Calculated properties

Formula; Theory; Remark; Work per unit area to separate the interface into two free surfaces [J m-2]
Au(111) (Fm-3m)/NaInS2(10-14) (R-3m) junction; r²SCAN+rVV10; this method failed a lab check: work of separation; 0.695